Computed values

## perovskite SrZrO3, (001) film at +1% biaxial strain, space group Pnma, pseudocubic axes a ≤ b
PBEsol on r²SCAN+rVV10 geometries results
remark: this method missed its lab check
optical permittivity along a: 4.68
optical permittivity along b: 4.68
optical permittivity along c: 4.64

## perovskite cell of 4 SrTiO₃ units with 1 of its titanium atoms replaced by hafnium, stress-free, space group P1, pseudocubic axes a ≤ b ≤ c
PBEsol on r²SCAN+rVV10 geometries results
remark: this method missed its lab check; its symmetry isn't settled
optical permittivity along a: 5.65
optical permittivity along b: 5.65
optical permittivity along c: 5.50

## perovskite SrTiO3 with 1 Sc for Ti and 1 interstitial H in 4 formula units, lowest arrangement found, stress-free, space group P1, pseudocubic axes a ≤ b ≤ c
DFT (LDA) results
remark: the same calculation in PBEsol on the r2SCAN+rVV10 structure missed its lab check
optical permittivity along a: 5.71
optical permittivity along b: 5.21
optical permittivity along c: 5.40

## anatase TiO₂ with 3 Sc_Ti + 1 Sc_i per 16 f.u., most stable of the configurations tested, unstressed, P1 space group, axes in the ideal anatase setting with a ≤ b
DFT-PBEsol results
remark: the same calculation in PBEsol on the r2SCAN+rVV10 structure missed its lab check
optical permittivity along a: 6.18
optical permittivity along b: 5.89
optical permittivity along c: 5.64

## Sn-substituted rutile TiO₂ (1 Sn_Ti per 8-f.u. cell), fully strained epitaxial (110) film on MoO₂, monoclinic Cm phase, ideal rutile axes, a ≤ b
DFT (LDA) results
remark: the same calculation in PBEsol on the r2SCAN+rVV10 structure missed its lab check
optical permittivity along a: 6.18
optical permittivity along b: 6.18
optical permittivity along c: 7.60

## MgO in the rock-salt structure, (001) film pseudomorphic on TiN, I4/mmm phase, pseudocubic notation with a ≤ b
DFT (LDA) results
remark: the same calculation in PBEsol on the r2SCAN+rVV10 structure missed its lab check; functionals give different space groups
optical permittivity along a: 3.11
optical permittivity along b: 3.11
optical permittivity along c: 3.10

## perovskite SrTiO3 with 1 Mg for Sr in 8 formula units, stress-free, space group Amm2, pseudocubic axes a ≤ b ≤ c
DFT (LDA) results
remark: the same calculation in PBEsol on the r2SCAN+rVV10 structure missed its lab check
optical permittivity along a: 6.12
optical permittivity along b: 5.81
optical permittivity along c: 5.81

## Sc/F co-substituted rutile TiO₂ (1 Ti-site Sc and 1 O-site F per 16 f.u.), lowest-energy configuration in the search, zero-stress geometry, symmetry Cm, a ≤ b along the parent rutile axes
PBEsol on r²SCAN+rVV10 geometries results
remark: this method missed its lab check
optical permittivity along a: 6.92
optical permittivity along b: 6.92
optical permittivity along c: 8.28

## Zr-substituted rutile TiO₂ (1 Zr_Ti per 8-f.u. cell), (101) thin film with in-plane lattice fixed to that of RuO₂, P1̄ structure, axes as in undistorted rutile
DFT-PBEsol results
remark: the same calculation in PBEsol on the r2SCAN+rVV10 structure missed its lab check; for one orientation of the dopants
optical permittivity along a: 7.10
optical permittivity along b: 6.84
optical permittivity along c: 8.11

## MgO in the rock-salt structure, pseudomorphic (001) layer, equibiaxial strain -2%, crystal symmetry I4/mmm, pseudocubic axis convention a ≤ b
PBEsol on r²SCAN+rVV10 geometries results
remark: this method missed its lab check
optical permittivity along a: 3.09
optical permittivity along b: 3.09
optical permittivity along c: 3.17

## perovskite SrTiO3 with 4 Ca for Sr in 8 formula units, one quasi-random cell, (110) film clamped to the lattice of SrRuO3, space group P1, pseudocubic axes a ≤ b
DFT-PBEsol results
remark: the same calculation in PBEsol on the r2SCAN+rVV10 structure missed its lab check; functionals give different space groups; for one orientation of the dopants
optical permittivity along a: 6.02
optical permittivity along b: 5.49
optical permittivity along c: 5.99

## NaCl-type MgO–BeO superlattice with (110) orientation, 7 and 1 cation planes in turn, stress-free, space group Pm, pseudocubic axes a ≤ b
DFT (LDA) results
remark: the same calculation in PBEsol on the r2SCAN+rVV10 structure missed its lab check
optical permittivity along a: 3.11
optical permittivity along b: 3.11
optical permittivity along c: 3.11

## perovskite cell of 4 SrTiO₃ units with 3 of its strontium atoms replaced by barium, lowest arrangement found, (110) film at 0% biaxial strain, space group Pm, pseudocubic axes a ≤ b
PBEsol on r²SCAN+rVV10 geometries results
remark: this method missed its lab check; for one orientation of the dopants
optical permittivity along a: 5.98
optical permittivity along b: 5.98
optical permittivity along c: 6.00

## Hf-substituted rutile TiO₂ (1 Hf_Ti per 8-f.u. cell), (101) epi layer, fully strained to SnO₂, sp. gr. P1, a, b, c directions of the ideal rutile cell
DFT-PBEsol results
remark: the same calculation in PBEsol on the r2SCAN+rVV10 structure missed its lab check; for one orientation of the dopants
optical permittivity along a: 6.02
optical permittivity along b: 5.99
optical permittivity along c: 7.71

## Dy-doped anatase TiO₂ with 2 Dy substituting for Ti and 1 oxygen vacancy per 16 formula units, most stable of the configurations tested, unstressed, P1 space group, axes in the ideal anatase setting with a ≤ b
DFT-PBEsol results
remark: the same calculation in PBEsol on the r2SCAN+rVV10 structure missed its lab check; the anatase cell is probably only metastable
optical permittivity along a: 6.14
optical permittivity along b: 5.84
optical permittivity along c: 5.60

## GdScO₃ with the perovskite structure, SG Pnma, σ_ij = 0, pseudocubic a ≤ b ≤ c
r²SCAN+rVV10 results
remark: not checked against measurements; from finite fields, so perhaps 2-3% low
optical permittivity along a: 4.27
optical permittivity along b: 4.50
optical permittivity along c: 4.50

## anatase TiO2 with 1 Zr for Ti in 8 formula units, (001) film at 0% biaxial strain, space group P-42m, the ideal anatase cell's axes a ≤ b
DFT-PBEsol results
remark: the same calculation in PBEsol on the r2SCAN+rVV10 structure missed its lab check
optical permittivity along a: 6.55
optical permittivity along b: 6.55
optical permittivity along c: 5.94

## CaTiO₃ with the perovskite structure, (111) film clamped to the lattice of SrRuO3, space group Pc, pseudocubic axes a ≤ b ≤ c
PBEsol on r²SCAN+rVV10 geometries results
remark: this method missed its lab check
optical permittivity along a: 6.06
optical permittivity along b: 6.06
optical permittivity along c: 5.87

## SrTiO₃ with the perovskite structure, (110) film clamped to the lattice of SrRuO3, space group Cc, pseudocubic axes a ≤ b
DFT-PBEsol results
remark: the same calculation in PBEsol on the r2SCAN+rVV10 structure missed its lab check
optical permittivity along a: 6.12
optical permittivity along b: 6.12
optical permittivity along c: 6.07

## anatase TiO2, (112) film at -1% biaxial strain, space group C2/c, the ideal anatase cell's axes a ≤ b
DFT (LDA) results
remark: the same calculation in PBEsol on the r2SCAN+rVV10 structure missed its lab check
optical permittivity along a: 6.91
optical permittivity along b: 6.91
optical permittivity along c: 6.27

## Sr-doped anatase TiO₂ with 1 Sr on the Ti sublattice and 2 H at interstitial sites per 16 f.u., most stable of the configurations tested, unstressed, C2 space group, axes in the ideal anatase setting with a ≤ b
DFT-PBEsol results
remark: the same calculation in PBEsol on the r2SCAN+rVV10 structure missed its lab check
optical permittivity along a: 6.28
optical permittivity along b: 6.28
optical permittivity along c: 5.81

## Ruddlesden-Popper phase Sr₃Ti₂O₇, (001) epilayer, biaxial strain -1%, SG I4/mmm, ideal R-P axes, a ≤ b
DFT (LDA) results
remark: the same calculation in PBEsol on the r2SCAN+rVV10 structure missed its lab check; its symmetry isn't settled
optical permittivity along a: 5.58
optical permittivity along b: 5.58
optical permittivity along c: 5.25

## rutile TiO2 with 2 Al for Ti and 1 O vacancy in 16 formula units, lowest arrangement found, (100) film at +2% biaxial strain, space group P1, the ideal rutile cell's axes
DFT (LDA) results
remark: the same calculation in PBEsol on the r2SCAN+rVV10 structure missed its lab check; the rutile cell can't hold a distortion that may lower it
optical permittivity along a: 6.16
optical permittivity along b: 6.43
optical permittivity along c: 7.59

## perovskite SrTiO₃ supercell of 8 formula units with 1 Sr vacancy and 1 O vacancy, most stable configuration found, fully relaxed, monoclinic Cm, pseudocubic a ≤ b ≤ c
PBEsol on r²SCAN+rVV10 geometries results
remark: this method missed its lab check
optical permittivity along a: 5.96
optical permittivity along b: 5.96
optical permittivity along c: 5.81